First-principles data

compound, symmetry, functional, shear elastic modulus [GPa], Young's modulus [GPa]
Cr3O8 (chromium oxide), "C2/m, #12", r²SCAN+U+rVV10, 25, 60